First-principles data

At the ωB97X-D3(BJ) level, the post-reaction complex of the ligand exchange InHCl2 + SiH4 → InH2Cl + SiH3Cl in the gas phase (singlet) shows an In–Cl distance (bond broken in the reaction) of 2.78 Å, an In–Cl Mayer BO (bond cleaved in the reaction) of 0.24, a Si–H distance (bond broken in the reaction) of 3.96 Å, a Si–H Mayer BO (bond cleaved in the reaction) of 0.00, a distance between the In and H atoms that become bonded in the reaction of 1.71 Å and an In-H MBO (bond formed on reaction) of 0.95. According to ωB97X-D3(BJ), the transition state of the gas-phase ligand metathesis of InH2Cl with SiH4 yielding InH3 and SiH3Cl (singlet path) has a r(In–Cl) for the bond being broken of 2.53 Å, a Mayer bond index of the breaking In···Cl bond of 0.45, a r(Si–H) for the bond being broken of 1.70 Å, a Mayer bond index of the breaking Si···H bond of 0.51, an interatomic distance R(In-H) of the incipient bond of 1.86 Å and a Mayer bond index for the forming In-H bond of 0.42.